First-principles data

| Compound | Space group | System | Functional | DOS near EF (about ±0.4 eV) [states/eV per atom] | Spin polarization around the Fermi energy [%] | M_tot per cell [μB] | Largest local magnetic moment (spin contribution) [μB] |
|---|---|---|---|---|---|---|---|
| MnNi6Zn | P-6m2 | neutral H interstitial, 24-atom cell | HSE06 hybrid DFT | 0.289 | -25.94 | 23.03 | 3.943 |